DFT results

According to TASK, the dangling orbital on arsenic coordinated by two Ga and one Al in the vicinity of the interface that Al$_2$O$_3$ forms with the As-terminated (001) surface of GaAs (1.0 Å into the GaAs from interface 2, the lower As-terminated (001) face of GaAs against Al2O3) (remark: one site in one model; the same calculation in HSE06 failed its lab check on Si and SiC) has a (+1/-1) charge transition level above the VBM of GaAs of 0.89 eV.

According to r²SCAN, interstitial H near the pseudomorphic Al$_{0.25}$Ga$_{0.75}$As/GaAs(001) interface (5.6 Å into the Al0.25Ga0.75As from interface 1, bonded to 1 As + 1 Ga at charge +1, bonded to 1 Al at charge -1) (remark: one site in one model; one charge is only metastable; the same calculation in HSE06 missed its lab check) has a (+1/0) charge transition level above the VBM of GaAs of 0.90 eV.